* NiCo in Pm-3m: WC magnetic moment per atom 1.18 μ_B/atom [experiment: Co0.5Ni0.5 (alloy, fcc, Fm-3m): saturation moment per atom 1.173 μB (298 K)]
* Ba2AgP in R-3m: hybrid DFT (HSE06) calculated E_g 1.19 eV
* wurtzite cadmium selenide in P63mc, +0.5% biaxial strain in the (10-10) plane: PBEsol+D3(BJ) calculated E_g 0.52 eV [experiment: unstrained CdSe (wurtzite, P63mc): band gap 1.73 eV]
* CsRbLi4Cl6 in C2/m: HSE06+BSE n at 589 nm including e–h interaction 1.810
* CoCuSn2 in I-4m2: DFT (r2SCAN) (remark: doubtful; without LO-TO splitting) ω_max(Γ) 181 1/cm
* gold(III) bromide in R-3m: DFT (r2SCAN) lowest optical-branch frequency at the BZ center (negative for an imaginary mode) -55.20 1/cm
* Zr2Ge in I4/mcm: hybrid DFT (HSE06) DOS within ~0.2 eV of E_F 0.403 states/eV per atom
* MgScAu2 in P63/mmc: PET-MAD-S 1.6 (machine-learned potential) Voigt–Reuss–Hill shear modulus 32.50 GPa, Young's modulus E in the Hill approximation 87.21 GPa, C11 146.7 GPa, C12 63.84 GPa, C13 58.13 GPa, C33 174.3 GPa
* BeHgS2 in Pmc21: optPBE-vdW formation energy per atom -0.64 eV/atom
* SnSi5C6 in Pmm2: hybrid DFT (HSE06) calculated E_g 1.66 eV
* InBN2 in P-4m2: hybrid DFT (HSE06) calculated E_g (direct) 1.997 eV
* TiNi2 in Fd-3m, +0.8% uniaxial strain along [001]: DFT (PBEsol) (remark: without LO-TO splitting) ω_max(Γ) 418 1/cm
* La2NiZn in Amm2, at 3 GPa: hybrid DFT (HSE06) DOS within ~0.2 eV of E_F 0.729 states/eV per atom, mean carrier speed at the Fermi energy 2.600 10⁵ m/s
* NbVRh2Pt2Zn2 in C222: r2SCAN+D3(BJ)-ATM calculated E_g 0.00 eV
* La2TiNbGe2 in P-4m2: hybrid DFT (HSE06) C33 53.80 GPa, C44 27.95 GPa, Poisson's ratio (Hill) 0.250, polycrystalline longitudinal elastic wave velocity v_l 3.825 km s⁻¹, transverse acoustic velocity v_T in polycrystalline form 2.210 km s⁻¹, Debye temperature from elastic constants 253.8 K
* SnGeO4 in Pmmm: hybrid DFT (HSE06) V/N 10.7 Å3/atom
* Hf2ZrWN4 in P3m1: WC DOS within ~0.2 eV of E_F 0.380 states/eV per atom
* Ga3Al2AsSb4 in R3m, -1.6% uniaxial strain along [0001]: DFT (r2SCAN) strain energy E_s 2.371 meV/atom, uniaxial stress σ (positive in tension) -1.697 GPa
* MgAg2SnSe4 in I-42m, +0.5% biaxial strain in the (100) plane: DFT (PBEsol) V/N 26.8 Å3/atom
* Na2GaI3 in Immm: PET-MAD-S 1.6 (machine-learned potential) Voigt–Reuss–Hill shear modulus 8.48 GPa, Young's modulus E in the Hill approximation 21.72 GPa, Poisson's ratio (Hill) 0.281, polycrystalline longitudinal elastic wave velocity v_l 2.628 km s⁻¹, transverse acoustic velocity v_T in polycrystalline form 1.450 km s⁻¹, Debye temperature from elastic constants 148.4 K
* Sr6SnPbNF in F-43m: DFT (PBEsol) V/N 27.7 Å3/atom
* LaY3PSbBi2 in Pm: r2SCAN+D3(BJ) calculated E_g 0.00 eV
* CdZn5O6 in P31m: DFT (LDA) (remark: doubtful: it includes the strain energy of another functional's geometry) formation energy per atom -1.64 eV/atom
* CsAlSe2 in Ama2, on the lattice of CsAlTe2: hybrid DFT (HSE06) calculated E_g 3.10 eV
* HfTi2Zn in P4/mmm: DFT (PBEsol) intraband plasma energy for polarisation parallel to the c axis 3.072 eV, ρ × λ (directional average) 9.277 10⁻¹⁶ Ω m², product of resistivity and electron mean free path in the ab plane 7.621 10⁻¹⁶ Ω m², ρ_0 × λ (∥ c) 16.41 10⁻¹⁶ Ω m², Poisson's ratio (Hill) 0.315, polycrystalline longitudinal elastic wave velocity v_l 4.675 km s⁻¹
* Zr3HfN2 in Amm2, on the lattice of Zr3TiN2: DFT (r2SCAN) average nearest-neighbor distance 2.199 Å, average distance from the Hf site to its 3 nearest neighbors 2.173 Å
* LiAg4Cl5 in I4/m: DFT (PBEsol) V/N 19.7 Å3/atom
* Hg3Bi2I2 in P-1: rVV10 (remark: doubtful: it relaxed to a cell whose proportions differ from the given one's by over 8%) V/N 39.4 Å3/atom
* Ba2La2InGa3Al4 in I4mm: PET-OMat-S (machine-learned potential) formation energy per atom -0.40 eV/atom
* InBiO4 in P2/c, +1.5% biaxial strain in the (001) plane: DFT (r2SCAN) V/N 13.3 Å3/atom
* Zr3SSe5 in P3m1, +2% biaxial strain in the (0001) plane, other dimensions held: GFN1-xTB (tight binding) (remark: doubtful: it relaxed to a cell whose proportions differ from the given one's by over 8%) strain energy E_s 6.799 meV/atom, mean in-plane stress σ_∥ (positive = tensile) 2.180 GPa
* Sn3Ge4C in P3m1, at 1.5 GPa: DFT (PBEsol) lowest optical-branch frequency at the BZ center (negative for an imaginary mode) 27.71 1/cm